| compound | space group | theory | bulk modulus [GPa] |
|---|---|---|---|
| Ba2La8Al2O2N3 | P4/mmm | r²SCAN | 70 |
| KAl(CN<sub>2</sub>)<sub>2</sub> | I-42d, no. 122 | r²SCAN+rVV10 | 23 |
| Zr14N19 | Cmcm | r²SCAN | 228 |
| SiAs<sub>4</sub>Te<sub>7</sub> | P-3m1, no. 164 | r²SCAN+D4 | 36 |
| AcPaHf<sub>2</sub>N<sub>4</sub> | R-3m, no. 166 | r²SCAN | 202 |
| NaSrAlH<sub>2</sub>F<sub>4</sub> | P3, no. 143 | r²SCAN+rVV10 | 33 |
| Fe<sub>2</sub>Ge | P-3m1, no. 164 | r²SCAN | 138 |
| Rh<sub>2</sub>AlSn | P4/mmm, no. 123 | r²SCAN | 185 |